Computed values

We ran optB88-vdW on Cl_N in indium nitride (space group F-43m) (1-in-16 replacement) (remark: doubtful: it includes the strain energy of another functional's geometry) and found that its ΔE_sub is 0.21 eV.
We ran GGA-PBEsol on Cd_Hg (site 1 of 2) in ordered Hg0.75Zn0.25Te (space group I-42m) (1-in-12 replacement) and found that its ΔE_sub is -0.46 eV.
We ran MACE-MPA-0 (machine-learned potential) on V substituting for Mo in Ta4Mo2RuCo (space group R-3m) (1 in 8) and found that its ΔE_sub is 0.35 eV.
When Ga_Si (site 3 of 4) in silica (space group P21/c) (1-in-16 replacement) is calculated with r2SCAN meta-GGA, the ΔE_sub is 6.14 eV.